Q: What does r²SCAN give for HfPdGe [P-62m]?
A: The net moment is 0.00 μB per atom.

Q: What does r²SCAN give for ReF$_4$ [I4/mmm]?
A: The net moment is 0.00 μB per atom.

Task: estimate the r²SCAN result for Ti2NbRh [P4/mmm].
Answer: net moment 0.00 μB per atom

Task: estimate the r²SCAN result for K$_2$Fe$_3$As$_4$ [Ibam].
Answer: net moment 0.00 μB per atom

Task: estimate the r²SCAN result for AgHgF3 [R3c].
Answer: net moment 0.00 μB per atom

Task: estimate the r²SCAN result for SrFeO$_2$Cl [Pnna].
Answer: net moment 0.00 μB per atom

Task: estimate the PBEsol result for Ni$_7$CuAs [P4$_2$/mnm].
Answer: net moment 0.16 μB per atom

Task: estimate the r²SCAN+U+rVV10 result for LiVBr$_4$ [P2$_1$/c].
Answer: net moment 0.33 μB per atom

Task: estimate the r²SCAN result for La6CoBi2 [P4/mnc].
Answer: net moment 0.00 μB per atom

Q: What does r²SCAN+U give for ZnCo$_3$Fe$_8$O$_{16}$ [Pm]?
A: The net moment is 0.32 μB per atom.

Task: estimate the r²SCAN result for Mn3Co8Si5 [Pm-3m].
Answer: net moment 1.06 μB per atom

Q: What does r²SCAN+U+rVV10 give for TlNiO$_3$ [R3]?
A: The net moment is 0.20 μB per atom.